Calculated properties

Silver substituting for gallium (Ag_Ga) in GaN (charge +1, spin 3/2, about C3v symmetry, nucleus: Ag with 4 N at 2.14 Å, part of the defect and with the most spin) was studied in PBEsol on HSE06 geometries (remark: transition-metal guests' couplings missed their lab check; the orbital term is left out, and may be large), where its (A∥ − A_iso)/2 for ¹⁰⁷Ag equals -0.41 MHz. Interstitial Ag in α-Al2O3 in R-3c (charge 0, spin 1/2, about C3 symmetry, nucleus: Ag with 2 Al at 2.17 to 2.41 Å and 6 O at 2.22 to 2.27 Å, part of the defect, 2.17 Å from the atom with the most spin) was studied in PBEsol on HSE06 geometries (remark: transition-metal guests' couplings missed their lab check; this charge is never the stable one), where its (A∥ − A_iso)/2 for ¹⁰⁷Ag equals -14.7 MHz.